DFT results

Formula  System  Theory  Surface formation energy [J/m2]
monoclinic TbO(OH)  (1 0 -1) slab, terminated by H over O  r2SCAN meta-GGA  0.75